Calculated properties

| formula | space group | case | functional | result |
|---|---|---|---|---|
| Al4Cu5 | I4/mmm | (110) facet, 11.1 Å slab | r²SCAN+rVV10 | surface formation energy 1.7 J/m^2 |
| AcOH | R-3m | (10-10) facet, 3.6 Å slab | hybrid DFT (HSE06) | calculated minimum direct band gap 3.939 eV |